According to GW (G0W0@PBE), Ca2ZrTiO6 (#12) has a computed E_gap of 4.39 eV. According to DFT-PBEsol, PtPdGeSi (#11) has a unit-cell edge length a of 5.655 angstrom, a unit cell dimension b of 3.577 angstrom, a c-axis length of 6.071 angstrom, a mass per unit volume of 10.88 g cm⁻³, a mean nearest-neighbor separation of 2.443 angstrom and a conventional unit cell angle β of 90.35 deg.